* quartz (SiO$_2$) in P3$_2$21, interstitial B, charge +1, C1 symmetry, local vibrational mode: the 3rd highest of 3, mainly a stretch of O-B, in a phonon gap: HSE06 at r2SCAN's lattice (remark: its lab check passed, but had no case like this; the structure may be metastable in r2SCAN; may lie within the host's longitudinal optical band) harmonic wavenumber 942 cm-1
* vacant Ge site near the interface between a pseudomorphic Si$_{0.5}$Ge$_{0.5}$ layer and its Si(001) substrate, 2.1 Å into Si$_{0.5}$Ge$_{0.5}$ from interface 1, local environment 2 Ge + 2 Si: HSE06 (remark: one site in one model; this method missed its lab check) transition level above valence band of Si (-1/-2) 0.96 eV, transition level below conduction band of Si (-1/-2) 0.17 eV
* wurtzite CdSe, P incorporated on the Cd sublattice: r2SCAN+rVV10 with HSE06 band edges lowest stable charge 0.00 e
* a single Mo adatom on Co(0001) with In in a quarter of its top layer: transition-state theory on r2SCAN+rVV10 with RPBE's prefactor (remark: not checked against measurements; the adatom is metastable, as it's lower once it enters or rearranges the surface; the added element's arrangement is assumed) rate per path of hopping in the easiest direction (25 °C) 1.8e-05 s⁻¹, rate per path of hopping in the easiest direction (100 °C) 0.048 s⁻¹, rate per path of hopping in the easiest direction (250 °C) 390 s⁻¹, rate per path of hopping in the easiest direction (400 °C) 58000 s⁻¹
* elementary step Al(CH$_3$)$_2$Cl* + TiF$_4$* → Al(CH$_3$)$_2$ClF* + TiF$_3$* on the Al-terminated (110) surface of γ-TiAl: optB88-vdW//rev-vdW-DF2 (remark: this method puts whole depositions too far uphill) reaction energy (each species adsorbed separately) 0.35 eV
* diamond cubic Si in Fd-3m, interstitial V, charge +2, 3 unpaired electrons, no free-carrier scattering, 1e20 defects/cm³: HSE06 (partly with r2SCAN force constants) + T-matrix and Boltzmann transport (remark: the same calculation in r2SCAN missed its lab check on dopants that give free carriers; leaves out scattering by the defect's spin or reorientation) mean phonon-defect scattering rate (1 THz) 0.11 ns⁻¹, mean phonon-defect scattering rate (1.5 THz) 0.62 ns⁻¹, mean phonon-defect scattering rate (2 THz) 2.3 ns⁻¹, mean phonon-defect scattering rate (3 THz) 17 ns⁻¹, mean phonon-defect scattering rate (4 THz) 58 ns⁻¹, mean phonon-defect scattering rate (6 THz) 120 ns⁻¹
* the gas-phase reaction Si(OCH3)3(CH2CH2CH3) + cyclo[NHSiH2NHSiH2] → Si(OCH3)2(CH2CH2CH3)(cyclo[NSiH2NHSiH2]) + CH3OH, second reactant: a molecular model of a silazane ring of two Si; surface modeled: silicon nitride: ωB97M-V//ωB97X-D3(BJ) Eckart tunneling factor at the highest transition state (100 °C) 2.7, Eckart tunneling factor at the highest transition state (200 °C) 1.8, Eckart tunneling factor at the highest transition state (300 °C) 1.5, Eckart tunneling factor at the highest transition state (400 °C) 1.3
* interstitial H in amorphous In-Ga-Zn-O with an In:Ga:Zn atomic ratio of 2:1:3, site mean: HSE06 (remark: a learned potential made the glass; not checked against measurements; the RPA puts such levels lower in energy) transition level below conduction band (+1/-1, counting only the hydride at -1) -1.01 eV
* HF adsorbed on the clean β-Si$_3$N$_4$(10$\bar{1}$0) surface, undissociated, 0.76 molecules/nm²: ωB97M-V//r2SCAN+rVV10 (remark: not checked against measurements; at best metastable, as a reacted form is lower in r2SCAN+rVV10) adsorption energy (negative if bound) -0.70 eV
* SiF(CH$_3$)$_3$ adsorbate on Ir(111): rev-vdW-DF2 zero-point energy change on adsorption -0.03 eV, net Bader charge on the adsorbate -0.01 e, work function change on adsorption (one adsorbate per 1.03 nm²) 0.27 eV, highest harmonic wavenumber of the adsorbate 3022 cm-1
* the aqueous cleavage of the In-O bond of In(OH)2(H2O)-OIn(OH)2(H2O) (a cluster model of In2O3) by water (helped by NH3), 3 further explicit waters, etchant at 1 mol/L, hydrolysis: ωB97M-V/C-PCM//B3LYP-D4 (remark: this method missed its lab check; the metal has fewer neighbors than in many solids, so may react far more easily than its film; the metal may hold too few waters; ωB97M-V's barriers on metals are below measured ones; forms with a further bridge, which can be much lower, were left out) Gibbs energy barrier at 25 °C (largest rise from the reactants or any minimum reached first) 43.2 kJ/mol, log10 of the Eyring rate per bond in s⁻¹ (25 °C, 1 mol/L of etchant) 5.2
* SiHCl$_2$* → SiCl$_2$* + H* on the Mo/Si-terminated (110) surface of tetragonal MoSi$_2$: harmonic transition-state theory on rev-vdW-DF2 (remark: this method missed its lab check on barriers) log10 of the forward rate constant in s⁻¹ (200 °C) 10.0, log10 of the forward rate constant in s⁻¹ (300 °C) 10.6, log10 of the forward rate constant in s⁻¹ (400 °C) 11.1, log10 of the backward rate constant in s⁻¹ (300 °C, per site at unit coverages) 11.4
* NiAl(211) surface in Pm$\bar{3}$m, Ni site 1.09 Å under the highest surface atom, optimized 1×1 slab, 16.3 Å thick, cut between layers with spacing d = 1.17 Å, Ni + Al termination at both top and bottom: r2SCAN outward displacement from the bulk site 0.03 Å, lateral displacement from the bulk site 0.03 Å, Bader charge -1.64 e, shortest Ni-Al distance 2.459 Å
* interstitial O in amorphous In-Ga-Zn-O with an In:Ga:Zn atomic ratio of 3:1:2, site relaxing to an O–O peroxide dimer in the 0 charge state, with neighbors Ga at 1.86 Å and In at 2.27 Å on one end, Zn at 2.02 Å and In at 2.32 Å on the other: HSE06 (remark: a learned potential made the glass; not checked against measurements, and a related check on crystals missed; the RPA puts such levels lower in energy; one site in one model) transition level below conduction band (0/-2) 0.49 eV
* a-InGaZnO$_4$ (cooling rate 3 K/ps), O atom (bonded to 2 In, 1 Ga and 1 Zn at 1.88 to 2.26 Å), melt-quench model no. 2, without defects: r2SCAN (remark: such values missed their lab check; a learned potential made the glass) quadrupole coupling C_Q of ¹⁷O -2.98 MHz, field-gradient asymmetry η 0.63
* gas-phase fragmentation of precursor ion C$_6$F$_{12}$O⁺ to product ion (CF$_3$)$_2$CFCO⁺ and neutral C$_2$F$_5$, parent molecule: perfluoro(2-methyl-3-pentanone): ωB97M-V//ωB97X-D3(BJ) (remark: not checked against measurements) dissociation energy at 0 K 0.71 eV
* antipolar o-ZrO$_2$ (Pbca) with Ti substituted at 6.25% of the cation sites, ε$_{xx}$ = ε$_{yy}$ = +1% referred to the polar phase's (001) plane, this phase's own lowest-energy orientation, one SQS realization, Zr$_{30}$Ti$_2$O$_{64}$: PBEsol (remark: not checked against measurements) energy relative to the polar Pca21 film -7.8 meV per formula unit
* amorphous In-Ga-O with In:Ga = 2:1, O atom (bonded to 1 In and 2 Ga; 3.02 Å from the defect) at an O vacancy (charge 0; the missing O was bonded to 2 In and 1 Ga; nearest metals In at 1.7 Å, In at 1.7 Å, Ga at 2.6 Å, Ga at 3.1 Å and Ga at 3.3 Å): r2SCAN (remark: such values missed their lab check; a learned potential made the glass; it may ionize in a larger cell) quadrupole coupling C_Q of ¹⁷O 5.21 MHz, field-gradient asymmetry η 0.24
* gaseous Rh(C2H4)2, name: bis(ethylene)rhodium: PBE0-D3(BJ)//ωB97X-D3(BJ) (remark: not checked against measurements; a ground state's spin is unsure) adiabatic ionization energy 6.88 eV
* bare W(110) against SiOCH (modelled by methylated amorphous SiO$_2$ with 2.8 Si-CH$_3$ and 1.4 OH per nm²), initial uptake of bis(ethylcyclopentadienyl)ruthenium after the inhibitor aniline (100 Pa; a layer with a one-molecule gap in each cell wherever it stays), P$_{prec}$ = 10 Pa: transition-state theory on optB88-vdW//r2SCAN+rVV10 (no better than guessing on published processes) (remark: r2SCAN+rVV10 missed its lab check on sticking probabilities; first steps on ideal surfaces, not a film's selectivity; one patch of a glass that a learned potential made; the limits are for a further step that takes 1 s or no time; the slab may have a lower form; this approach missed its lab check on selectivity; uptake on SiOCH is rough; uptake on W(110) may be too high) lower limit of log10 of the uptake rate on W(110) over that on SiOCH (150 °C) 14.4, upper limit of log10 of the uptake rate on W(110) over that on SiOCH (150 °C) 18.1
* trivalent silicon defect bonded to three oxygen atoms near the SiO$_2$/Si(001) interface in model 2, 2.6 Å into the amorphous SiO2 from interface 1, total charge 0, reaction: Si• + H2 → Si-H + H: HSE06 + transition-state theory with a kT/h prefactor (remark: one path at one site in one model; the products have a lower arrangement; this method missed its lab check) log10 of the zero-point-corrected reverse rate per second (at 125 °C) 10.2, log10 of the zero-point-corrected reverse rate per second (at 400 °C) 11.5
* the reactant complex of the gas-phase insertion SiHCl3 + SiH2 → SiH3SiCl3, singlet: PW6B95-D3(BJ)//ωB97X-D3(BJ) (remark: not checked against measurements) enthalpy at 298 K relative to the separated reactants -36.5 kJ/mol
* La$_2$InGe$_2$ in P4/mbm, r2SCAN-optimized geometry: LAK mean Fermi velocity 4.89 ×10⁵ m/s
* aqueous conversion of [Cd(C3H4N2)(H2O)5]²⁺ (octahedral, singlet, ligand bound by 1 ring N, protonated at ring N) to [Cd(C3H4N2)(H2O)6]²⁺ (pentagonal bipyramidal, singlet, ligand bound by 1 ring N, protonated at ring N), balanced by liquid water; ligand, in any protonation state: pyrazole: ωB97M-V/SMD//B3LYP-D4 with no outer waters (remark: not checked against measurements) standard Gibbs energy change at 25 °C 7.2 kJ/mol